Calculations on Rb$_2$NaLuBr$_6$ in No. 87 with HSE06 hybrid DFT yield a computed direct band gap of 5.69 eV.
With r2SCAN meta-GGA, we obtain for bismuth trifluoride (BiF$_3$) in No. 164 a computed direct band gap of 4.70 eV.
With r2SCAN meta-GGA, we obtain for diphosphorus trisulfide (P$_2$S$_3$) in No. 199 (no spin) a computed direct band gap of 2.59 eV.
Calculations on Tl$_5$InTe$_4$ in No. 125 with r2SCAN+rVV10 yield a computed direct band gap of 0.11 eV.
Calculations on Ba$_2$Al$_6$S$_{11}$ in No. 1 with r2SCAN meta-GGA yield a computed direct band gap of 3.30 eV.
Experimentally, Li2CoW2O8 (P-1) has an optical gap of 2.69 eV (powder, UV-visible spectroscopy). Calculations on Li$_2$CoW$_2$O$_8$ in No. 2 with r2SCAN meta-GGA yield a computed direct band gap of 1.59 eV.
With DFT (PBE), we obtain for LuBi$_2$O$_4$I in No. 123 a computed direct band gap of 1.84 eV.
Calculations on LiSbS$_2$ in No. 15 with HSE06 hybrid DFT yield a computed direct band gap of 2.66 eV.
Calculations on Ca$_2$YH$_7$ in No. 139 with r2SCANh yield a computed direct band gap of 2.46 eV and a theoretical density of 2.65 g/cm^3.
Calculations on AgBeAlTe$_3$ in No. 9 with HSE06 hybrid DFT yield a computed direct band gap of 2.10 eV, a theoretical density of 5.27 g/cm^3 and a ΔE vs. competing phases of 34 meV atom⁻¹.
Calculations on CuGaI4 in P-42c with HSE06 hybrid DFT yield a computed direct band gap of 2.73 eV.
With HSE06 hybrid DFT, we obtain for Cs3As2Br9 in P-3m1 a computed direct band gap of 2.55 eV.
As measured, Ba3ZnTa2O9 (P-3m1) has a density of 7.944 g/cm³ (hexagonal perovskite, ceramic, X-ray density). Calculations on Ba3ZnTa2O9 in P-3m1 with r2SCANh yield a computed direct band gap of 5.01 eV, a computed energy gap including spin-orbit interaction of 4.75 eV, a theoretical density of 7.97 g/cm^3 and a ΔE vs. competing phases of -47 meV atom⁻¹.
With HSE06 hybrid DFT, we obtain for Tl$_4$TeO$_5$ in No. 2 a computed direct band gap of 1.82 eV.
Calculations on Tl$_2$PbSnTe$_4$ in No. 121 with r2SCAN+rVV10 yield a computed direct band gap of 0.73 eV.
Calculations on CdNiF$_5$ in No. 2 with r2SCAN+U yield a computed direct band gap of 1.42 eV.